When hcp lanthanum in P6_3/mmc, hexagonal is calculated with optB88-vdW, the near-Fermi-level density of states (DOS, window half-width ≈ 0.2 eV) is 1.921 states/eV per atom. When Li2NbOsO6 in R3 (-1.6% biaxial strain in the (0001) plane) is calculated with DFT-PBE (remark: doubtful), the near-Fermi-level density of states (DOS, window half-width ≈ 0.2 eV) is 0.365 states/eV per atom. When Zr4AlInN2 in P-6m2 (on the lattice of Ti4AlInN2) is calculated with DFT-PBEsol, the near-Fermi-level density of states (DOS, window half-width ≈ 0.2 eV) is 0.331 states/eV per atom. We ran DFT-PBEsol on CrIr3Si4 in R3 and found that its near-Fermi-level density of states (DOS, window half-width ≈ 0.2 eV) is 0.645 states/eV per atom, its spin polarisation near the Fermi level is 17.38 % and its maximum site-projected spin moment is 0.392 μB. When InBi (indium bismuthide) in Fm-3m, cubic is calculated with DFT-PBE, the near-Fermi-level density of states (DOS, window half-width ≈ 0.2 eV) is 0.634 states/eV per atom and the ⟨vF⟩ is 11.06 10⁵ m/s. When Ta2S5 in Cmmm, orthorhombic is calculated with AM05, the near-Fermi-level density of states (DOS, window half-width ≈ 0.2 eV) is 0.563 states/eV per atom. When Hf3ZrN4 in Imm2, orthorhombic (uniaxially strained by +1% along [010]) is calculated with TPSS, the near-Fermi-level density of states (DOS, window half-width ≈ 0.2 eV) is 0.257 states/eV per atom. We ran PW91 on rocksalt lanthanum monotelluride and found that its near-Fermi-level density of states (DOS, window half-width ≈ 0.2 eV) is 0.742 states/eV per atom and its ⟨vF⟩ is 6.010 10⁵ m/s. When Ga2AlSb3 in C2/m, monoclinic (ε_biax = -1% in the (001) plane) is calculated with r²SCAN+D4, the near-Fermi-level density of states (DOS, window half-width ≈ 0.2 eV) is 0.336 states/eV per atom. We ran DFT-PBE on Ge5Sn3 in P3m1, trigonal (-3% (11-20) biaxial strain, out-of-plane dimension fixed) and found that its near-Fermi-level density of states (DOS, window half-width ≈ 0.2 eV) is 0.072 states/eV per atom, its E_strained − E_unstrained is 21.42 meV atom⁻¹ and its average of the two in-plane principal stresses (tension taken as positive) is -4.152 GPa. We ran PW91 on In4AlN3P2 in R3m and found that its near-Fermi-level density of states (DOS, window half-width ≈ 0.2 eV) is 0.074 states/eV per atom. We ran DFT (LDA) on PbGeMo2Te6 in R3, rhombohedral (+3% (0001) biaxial strain, out-of-plane dimension fixed) and found that its near-Fermi-level density of states (DOS, window half-width ≈ 0.2 eV) is 0.550 states/eV per atom, its spin polarisation near the Fermi level is 56.90 % and its maximum site-projected spin moment is 1.683 μB. We ran WC on L12 FePd3 and found that its near-Fermi-level density of states (DOS, window half-width ≈ 0.2 eV) is 0.850 states/eV per atom, its ⟨vF⟩ is 3.107 10⁵ m/s, its spin polarisation near the Fermi level is -44.68 % and its maximum site-projected spin moment is 3.340 μB. Experimentally, it has an ordered moment of 2.73 μB (Cu3Au type, for Fe, 300 K, neutron diffraction and magnetization). We ran MS2 on PdNi3GeSi3 in Pm (-2.25% biaxial strain in the (100) plane) and found that its near-Fermi-level density of states (DOS, window half-width ≈ 0.2 eV) is 0.263 states/eV per atom. When L12 PdCu3 in Pm-3m is calculated with DFT (LDA), the near-Fermi-level density of states (DOS, window half-width ≈ 0.2 eV) is 0.368 states/eV per atom and the ⟨vF⟩ is 7.058 10⁵ m/s. We ran vdW-DF-C09 on Co2PtNi in Cmmm, orthorhombic (uniaxially strained by -1.5% along [001]) and found that its near-Fermi-level density of states (DOS, window half-width ≈ 0.2 eV) is 1.093 states/eV per atom, its ⟨vF⟩ is 3.271 10⁵ m/s, its spin polarisation near the Fermi level is -65.11 % and its maximum site-projected spin moment is 1.624 μB. When NbMoS4 in P-6m2 (+1% uniaxial strain along [11-20]) is calculated with DFT (LDA), the near-Fermi-level density of states (DOS, window half-width ≈ 0.2 eV) is 0.437 states/eV per atom. When ZrMoS4 in P-6m2 is calculated with PBE+D3(BJ) (remark: doubtful), the near-Fermi-level density of states (DOS, window half-width ≈ 0.2 eV) is 0.178 states/eV per atom. We ran DFT-PBE on Ni2Pd2Si3Ge in Pm, monoclinic (lattice fixed to that of Pt2Pd2Si3Ge) and found that its near-Fermi-level density of states (DOS, window half-width ≈ 0.2 eV) is 0.347 states/eV per atom. When bcc iron is calculated with DFT-PBE, the near-Fermi-level density of states (DOS, window half-width ≈ 0.2 eV) is 0.968 states/eV per atom, the ⟨vF⟩ is 3.986 10⁵ m/s, the spin polarisation near the Fermi level is 46.50 %, the shear modulus (VRH average) is 82.81 GPa, the E_Hill is 217.8 GPa and the C11 is 283.5 GPa. Experimentally, it has a shear modulus of 81 GPa (bcc), a Young's modulus of 197 GPa (298 K) and a C11 of 237 GPa (α, bcc, single crystal, 298 K). When TiAl (titanium aluminide) in Cmmm, orthorhombic is calculated with rev-vdW-DF2, the near-Fermi-level density of states (DOS, window half-width ≈ 0.2 eV) is 0.903 states/eV per atom. We ran DFT-r2SCAN on TiMoAl4 in Amm2, orthorhombic and found that its near-Fermi-level density of states (DOS, window half-width ≈ 0.2 eV) is 0.564 states/eV per atom. We ran DFT-r2SCAN on Ru in Fm-3m and found that its near-Fermi-level density of states (DOS, window half-width ≈ 0.2 eV) is 1.038 states/eV per atom and its ⟨vF⟩ is 7.068 10⁵ m/s. When SnSSe in P6_3mc, hexagonal (lattice fixed to that of MoSSe) is calculated with DFT-PBEsol (remark: doubtful), the near-Fermi-level density of states (DOS, window half-width ≈ 0.2 eV) is 0.531 states/eV per atom.